DFT results

A surface Cl atom (bonded to Al, and to Hf of the adsorbate; accepting an H bond from O; 0.2 Å below the adsorbate-free surface's top heavy atom) beside the adsorbed product of the step O-H* + Hf(NEtMe)4 → O-Hf(NEtMe)3* + HNEtMe on chlorinated α-Al₂O₃(0001), with 5.1 terminal Cl and 5.1 bridging OH per nm² (adsorbed at an areal density of 0.73/nm²) was studied in r²SCAN+rVV10 (remark: the product may have lower forms), where its internuclear distance of the chlorine-aluminum bond equals 2.59 angstrom, its Cl–Hf bond length to the adsorbate equals 2.48 angstrom and its hydrogen-bond distance to the H of the donor O–H group equals 2.20 angstrom.